| Formula | Case | Functional | Result |
|---|---|---|---|
| gaseous PMe2(SMe) | - | PBE0-D3(BJ) | interatomic distance between the central phosphorus atom and the carbon atom of the ligand 1.840 Å; interatomic distance between the central phosphorus atom and the sulfur atom of the ligand 2.112 Å; q_IAO of the central P 0.49 e; atoms-in-molecules (AIM) charge of the central P atom 1.38 e |
| gaseous PMe2(NCO)⁺ | doublet, cation of: (isocyanato)dimethylphosphine | ωB97X-D3(BJ) | phosphorus–carbon distance (centre to ligand) 1.786 Å; d(P–N) 1.620 Å; bond angle ∠(C–P–C) 113 deg; smallest C–P–N valence angle 108 deg; ∠(C–P–N)_max 112 deg |
| gaseous P(CF3) | name: (trifluoromethyl)phosphorus | ωB97X-D3(BJ) | d(P–C) 1.880 Å |
| gaseous P(CF3)2⁻ | singlet, anion of: bis(trifluoromethyl)phosphorus | ωB97X-D3(BJ) | phosphorus–carbon distance (centre to ligand) 1.860 Å; bond angle ∠(C–P–C) 96 deg |
| gaseous PMe2(OEt) | - | PBE0-D3(BJ) | interatomic distance between the central phosphorus atom and the carbon atom of the ligand 1.828 Å; interatomic distance between the central phosphorus atom and the oxygen atom of the ligand 1.654 Å; q_IAO of the central P 0.80 e; atoms-in-molecules (AIM) charge of the central P atom 1.82 e |
| gaseous P(iPr)Cl2 | name: dichloro(isopropyl)phosphine | ωB97X-D3(BJ) | phosphorus–carbon distance (centre to ligand) 1.842 Å; phosphorus–chlorine distance (centre to ligand) 2.057 Å; θ(C–P–Cl) 100 deg; bond angle ∠(Cl–P–Cl) 101 deg |
| gaseous P(tBu)3 | - | PBE0-D3(BJ) | interatomic distance between the central phosphorus atom and the carbon atom of the ligand 1.910 Å; q_IAO of the central P 0.41 e; atoms-in-molecules (AIM) charge of the central P atom 1.10 e |
| gaseous PMe2 | - | PBE0-D3(BJ) | interatomic distance between the central phosphorus atom and the carbon atom of the ligand 1.839 Å; q_IAO of the central P 0.34 e; atoms-in-molecules (AIM) charge of the central P atom 1.01 e |
| gaseous PMe3⁺ | doublet, cation of: trimethylphosphine | ωB97X-D3(BJ) | phosphorus–carbon distance (centre to ligand) 1.788 Å; bond angle ∠(C–P–C) 113 deg |
| gaseous PMe2I | - | PBE0-D3(BJ) | interatomic distance between the central phosphorus atom and the carbon atom of the ligand 1.836 Å; interatomic distance between the central phosphorus atom and the iodine atom of the ligand 2.461 Å; q_IAO of the central P 0.48 e; atoms-in-molecules (AIM) charge of the central P atom 1.21 e |
| gaseous P(vinyl)2⁻ | singlet, anion of: divinylphosphorus | ωB97X-D3(BJ) | phosphorus–carbon distance (centre to ligand) 1.792 Å; bond angle ∠(C–P–C) 99 deg |
| gaseous PMe2(NEt2)⁺ | doublet, cation of: (diethylamino)dimethylphosphine | ωB97X-D3(BJ) | phosphorus–carbon distance (centre to ligand) 1.800 Å; d(P–N) 1.643 Å; bond angle ∠(C–P–C) 109 deg; θ(C–P–N) 109 deg |